Computed values

Tl4AcNp3O12 (space group Im-3m) by r2SCAN meta-GGA -> electron band mass 4.20 m_0